r2SCAN+rVV10//rev-vdW-DF2 predicts that hydrogen abstraction from CH$_3$OH* by acac*, yielding CH$_3$O* and Hacac*, on Ru(0001) (Hacac: acetylacetone (enol), acac: acetylacetonate) (remark: the same calculation in rev-vdW-DF2 missed its lab check) has an activation energy relative to the separately adsorbed reactants of 0.16 eV.